gas-phase oxidative addition of GeH₄ to MoCl₄ to form MoH(GeH₃)Cl₄ | PBE0-D3(BJ)//ωB97X-D3(BJ) (remark: the same calculation in ωB97M-V missed its lab check on activation energies; part of the path wasn't followed, so the barrier may be higher) | enthalpy barrier at 298 K for the singlet channel relative to the free reactants: 121.0 kJ/mol